1. TiPtZn2 [Cmcm, No. 63]: DFT-r2SCAN ρ_calc 10.48 g/cm^3, energy relative to the most stable decomposition products 22 meV/atom, cohesive energy of the solid 3.91 eV atom⁻¹, DOS at the Fermi level 0.38 per eV per atom